Simulation summary

Task: estimate the r²SCAN result for YScMnNiIr in Pmmm.
Answer: largest site-resolved magnetic moment 3.76 μB, saturation magnetic polarisation J<sub>s</sub> 0.00 T, abs(P(E<sub>F</sub>)) 0.00 % and min(E<sub>non</sub>-FM) − E<sub>FM</sub> -54 meV per magnetic atom

Task: estimate the r²SCAN result for Ta2Mn3Fe in Amm2.
Answer: largest site-resolved magnetic moment 2.37 μB, saturation magnetic polarisation J<sub>s</sub> 0.30 T, abs(P(E<sub>F</sub>)) 20 % and min(E<sub>non</sub>-FM) − E<sub>FM</sub> -62 meV per magnetic atom

Q: What does r²SCAN give for VWC2 in P63/mmc?
A: The largest site-resolved magnetic moment is 0.72 μB, the saturation magnetic polarisation J<sub>s</sub> is 0.00 T, the abs(P(E<sub>F</sub>)) is 0.00 % and the min(E<sub>non</sub>-FM) − E<sub>FM</sub> is -5 meV per magnetic atom.

Q: What does r2SCAN+rVV10 give for Cu<sub>2</sub>NiWS<sub>5</sub> in C2?
A: The largest site-resolved magnetic moment is 0.94 μB, the saturation magnetic polarisation J<sub>s</sub> is 0.00 T and the min(E<sub>non</sub>-FM) − E<sub>FM</sub> is -31 meV per magnetic atom.